rhombohedral V$_2$CSi [R$\bar{3}$m] (+1.5% (0001) biaxial strain) was studied in PW91, where its mean Fermi velocity equals 2.904 10⁵ m/s.

Within revTPSS, Zr2CN [R-3m] is found to have a mean Fermi velocity of 8.372 10⁵ m/s.